Calculated properties

WC predicts that AuCuGa2Se3Te (Cm) (remark: doubtful: it includes the strain energy of another functional's geometry) has an enthalpy of mixing ΔH_mix from the I-42m end members AuCuGa2Te4 and AuCuGa2Se4 of 11.96 meV atom⁻¹.